{"compound": "Cu3Mo2O9", "space_group": "P21/m", "method": "DFT-r2SCAN", "formation energy [eV atom⁻¹]": -1.51}
{"compound": "Zr2MnFe3", "space_group": "P63/mmc", "system": "(10-12) surface", "method": "DFT-r2SCAN", "vacuum work function [eV]": 3.48}
{"compound": "Nb2Fe3Co", "space_group": "#194", "system": "double counting: fixed, kelvin: 600", "method": "r²SCAN+DMFT at 600 K with a fixed double counting, paramagnetic", "DMFT gap in the paramagnetic phase [eV]": 0.0}
{"compound": "CaW3O9(001)", "space_group": "#63", "method": "DFT-r2SCAN", "γ_surf [J/m²]": 1.07}